Calculated properties

InGaZnO4 (amorphous, quench rate = 270 K/ps), In atom (bonded to 6 O; 3.74 Å from the defect) at interstitial H (charge -1; as H on metal; nearest metals Ga at 1.6 Å, Zn at 3.0 Å, In at 3.0 Å, Zn at 3.1 Å and Ga at 3.2 Å) by HSE06 on r²SCAN geometries (remark: such values missed their lab check, which had only other elements; a learned potential made the glass; usually not the lowest form at this charge; includes a lasting rearrangement of the glass) → nuclear quadrupole interaction constant C_Q(¹¹⁵In) -326 MHz